Simulation summary

trigonal Se [P3221], at 6 GPa
functional: GLLB-SC
calculated band gap: 0.55 eV
experiment: Se (grey (trigonal), P3121) at ambient pressure: band gap = 1.8 eV

GeO6Si2 [C2, no. 5], -1.2% biaxial strain parallel to (001)
functional: HSE06
calculated band gap: 6.78 eV

A15 Nb3Sn
functional: WC
calculated band gap: 0.00 eV
experiment: band gap = 0 eV (A15, a metal, no gap)

CdCl4Ni [C2/m, no. 12], under uniaxial strain of -2.4% in the [010] direction
functional: r2SCAN+rVV10
calculated band gap: 2.43 eV

MoSeTe [P-6m2], -2% biaxial strain in the (0001) plane
functional: LDA
remark: doubtful: the gap is so narrow that the bands may be crossed or inverted
calculated band gap: 0.11 eV

cubic BaO3Ti, under uniaxial strain of +1% in the [111] direction
functional: r2SCANh
calculated band gap: 2.79 eV
experiment: unstrained BaO3Ti (Pm-3m): band gap = 3.41 eV (thermal gap from high-temperature equilibrium conductivity (above 600 C), conductivity minimum vs PO2)

Hf2Y [R-3m, no. 166]
functional: PBE
calculated band gap: 0.00 eV

Ge3SiO8 [C2/m], +2.25% shear strain between [100] and [010]
functional: PBEsol
calculated band gap: 2.24 eV